Computed values

At the hybrid DFT (HSE06) level, Zr₅WZn₂ (#139) shows a density of states within about 0.2 eV of the Fermi level of 0.835 states/eV per atom, an elastic constant C11 of 183.0 GPa, an elastic constant C12 of 75.24 GPa, an elastic constant C13 of 99.02 GPa, an elastic constant C33 of 101.0 GPa and an elastic constant C44 of 61.39 GPa.
At the PBE0+SOC level, C₄H₄TlI₃N₂ (#2) (uniaxial [010] strain of -1.5%) shows a calculated band gap of 3.4 eV.
At the mTASK level, Cs₃MnO₄ (#121) shows a largest spin moment on one atom of 1.999 μB.
According to DFT-PBEsol, Cu₂ZnGeTe₄ (#82) (external pressure of 4.5 GPa) has a volume of 25 Å³/atom.